## amorphous In-Ga-Zn oxide (In:Ga:Zn = 2:1:3), hydroxyl's O at interstitial H (charge +1)
HSE06 ΔSCF on r2SCAN geometries results
remark: a learned potential made the glass; without the cell's charged background, about 0.2 eV higher per unit of positive charge; some sites include a lasting rearrangement of the glass
mean O 1s binding energy of 8 sites minus that of all O atoms in the defect-free film: 1.37 eV
ΔBE(O 1s) relative to the O mean in the defect-free film (min of 8 sites): 0.89 eV
highest of 8 site-resolved oxygen 1s binding-energy shifts, with the oxygen mean in the defect-free film taken as zero: 2.27 eV